formula & case & method & remark & Al 2p3/2 core ionization energy (relative to the vacuum level of the surface with no adsorbate, calibrated using one experimental peak) [eV] \\
\hline
bare α-Al2O3(0001) & surface Al atom (bonded to 3 O, and to O of the adsorbate; 0.4 Å above the adsorbate-free surface's top heavy atom) beside reacted acetylacetone (enol) (split into C5H7O2 (on Al) and H (on O)), coverage 0.73 per nm² & HSE06 ΔSCF on r²SCAN+rVV10 geometries & its calibration, in a metal, may not carry over; other products may be lower & 78.54 \\